First-principles data

Calculations on a (010)-oriented slab of IrGa2O6 (about 10 Å thick (on the ordered crystal's own axes), with S for the outermost O) with PBEsol yield a mean distance to the nearest neighbour of 1.972 Å, a height between the outermost atoms of 10.72 Å and a distance from a replaced site to the nearest atom of the rest of the film of 2.284 Å.